crystal  case  functional  remark  mean length of the stretching bonds [Å]
OH-terminated amorphous SiO<sub>2</sub> (4.1 OH nm⁻²)  band of the antisymmetric C-H stretch of CH3 bonded to N (mixed with the symmetric C-H stretch of CH3 bonded to C; antisymmetric C-H stretch of CH2 bonded to C and N; the lower in wavenumber of 2 such; one mode per cell) at the reacting site after the step (O)2Hf(NEtMe)2* + H2O → (O)2Hf(NEtMe)(OH)* + HNEtMe (earlier: Hf(NEtMe)4 binds at O-H and loses NEtMe as HNEtMe, then the grafted group loses NEtMe as HNEtMe to another O-H), A<sub>cell</sub> = 1.5 nm²  rev-vdW-DF2  one small patch, and a learned potential made the glass; the product may have lower forms  1.108